Calculated properties

C54 TiGe2 (space group Fddd) / DFT (r2SCAN) / electron-phonon coupling constant λ: 0.294 / electrons' mean free path at 300 K: 11.46 nm